Cr3AlC2 (P63/mmc)
functional: r²SCAN
ρλ product along the least favorable axis: 33.6 ×10⁻¹⁶ Ω m²
degree of transport spin polarisation: 36 %

YPdSn2 (P4/nmm)
functional: r²SCAN
ρλ product along the least favorable axis: 276 ×10⁻¹⁶ Ω m²

CuAu5Ge (C2/c)
functional: r²SCAN
ρλ product along the least favorable axis: 19.7 ×10⁻¹⁶ Ω m²

YCuAl (Pnma)
functional: r²SCAN
ρλ product along the least favorable axis: 24.2 ×10⁻¹⁶ Ω m²

MnCoB2 (Pmc21)
functional: r²SCAN
ρλ product along the least favorable axis: 17.9 ×10⁻¹⁶ Ω m²
degree of transport spin polarisation: -4 %

Ni12SiAs3 (P4/mmm)
functional: r²SCAN
ρλ product along the least favorable axis: 24.7 ×10⁻¹⁶ Ω m²
degree of transport spin polarisation: 21 %

VAsTe (Immm)
functional: r²SCAN
ρλ product along the least favorable axis: 69.4 ×10⁻¹⁶ Ω m²

CrNi9Sb2 (P4/mmm)
functional: r²SCAN
ρλ product along the least favorable axis: 24.2 ×10⁻¹⁶ Ω m²
degree of transport spin polarisation: 51 %

Sc3Pd12Bi (P4/mmm)
functional: r²SCAN
ρλ product along the least favorable axis: 29.6 ×10⁻¹⁶ Ω m²

CaAgZnGa2 (I-4m2)
functional: r²SCAN
ρλ product along the least favorable axis: 11.6 ×10⁻¹⁶ Ω m²

TaV4W5 (P4/mmm)
functional: r²SCAN
ρλ product along the least favorable axis: 9.42 ×10⁻¹⁶ Ω m²

ordered VW0.5Mo2.5 (I4/mmm)
functional: r²SCAN
ρλ product along the least favorable axis: 9.25 ×10⁻¹⁶ Ω m²